Computed values

With rev-vdW-DF2, we obtain for MoO(OH)Cl2* → MoOCl2* + OH* on the Mo/Si-terminated tetragonal MoSi2(110) surface a Mo-O distance in the transition state (breaking bond) of 2.60 Å, a magnitude of the transition state's imaginary frequency (rigid slab) of 138 cm-1, a net Bader charge on the adsorbate in the transition state of -2.40 e and a zero-point correction to the forward barrier of 0.00 eV.